{"formula": "trigonal strontium magnesium copper silicide (SrMgCu2Si2)", "sg": "P-3m1, no. 164", "xc": "DFT (r2SCAN)", "ρ × λ (worst axis) [×10⁻¹⁶ Ω m²]": 18.7}
{"formula": "Ba2Pd6PtSi", "sg": "C2/m", "xc": "DFT (r2SCAN)", "ρ × λ (worst axis) [×10⁻¹⁶ Ω m²]": 51.0}
{"formula": "orthorhombic barium palladium silicide (Ba2Pd4Si3)", "sg": "Cmce, no. 64", "xc": "DFT (r2SCAN)", "ρ × λ (worst axis) [×10⁻¹⁶ Ω m²]": 52.6}
{"formula": "orthorhombic Ce-Rh-Ga compound CeRhGa", "sg": "Pnma, no. 62", "xc": "DFT (r2SCAN)", "ρ × λ (worst axis) [×10⁻¹⁶ Ω m²]": 23.1, "degree of spin polarization of the current [%]": -39}
{"formula": "Ca3MgPd3", "sg": "Cmcm", "xc": "DFT (r2SCAN)", "ρ × λ (worst axis) [×10⁻¹⁶ Ω m²]": 22.9}
{"formula": "monoclinic La4PSiTe2", "sg": "P2/m, no. 10", "xc": "r²SCAN+rVV10", "ρ × λ (worst axis) [×10⁻¹⁶ Ω m²]": 36.0}
{"formula": "tetragonal V-Fe-Ir compound V2FeIr9", "sg": "P4/mmm, no. 123", "xc": "DFT (r2SCAN)", "ρ × λ (worst axis) [×10⁻¹⁶ Ω m²]": 17.8}
{"formula": "orthorhombic Y-Ir-Pt-Ga compound Y2IrPtGa4", "sg": "Amm2, no. 38", "xc": "DFT (r2SCAN)", "ρ × λ (worst axis) [×10⁻¹⁶ Ω m²]": 20.5}
{"formula": "Ca2Pd3", "sg": "Immm", "xc": "DFT (r2SCAN)", "ρ × λ (worst axis) [×10⁻¹⁶ Ω m²]": 35.5}
{"formula": "tetragonal AlCu2GaNi2Zr2", "sg": "P-4m2, no. 115", "xc": "DFT (r2SCAN)", "ρ × λ (worst axis) [×10⁻¹⁶ Ω m²]": 18.4}
{"formula": "HfNb5Mo4", "sg": "P4/mmm", "xc": "DFT (r2SCAN)", "ρ × λ (worst axis) [×10⁻¹⁶ Ω m²]": 16.2}
{"formula": "hexagonal Co-Zn compound Co5Zn", "sg": "P-62m, no. 189", "xc": "DFT (r2SCAN)", "ρ × λ (worst axis) [×10⁻¹⁶ Ω m²]": 9.61, "degree of spin polarization of the current [%]": 79}
{"formula": "tetragonal barium nickel copper arsenide (BaNiCuAs2)", "sg": "I-4m2, no. 119", "xc": "DFT (r2SCAN)", "ρ × λ (worst axis) [×10⁻¹⁶ Ω m²]": 31.4}
{"formula": "Sc2Pd", "sg": "Pnma", "xc": "DFT (r2SCAN)", "ρ × λ (worst axis) [×10⁻¹⁶ Ω m²]": 35.9}
{"formula": "orthorhombic hafnium ruthenium boride (HfRuB4)", "sg": "Cmmm, no. 65", "xc": "DFT (r2SCAN)", "ρ × λ (worst axis) [×10⁻¹⁶ Ω m²]": 19.6}
{"formula": "Pd2Cu", "sg": "I4/mmm", "xc": "DFT (r2SCAN)", "ρ × λ (worst axis) [×10⁻¹⁶ Ω m²]": 10.3}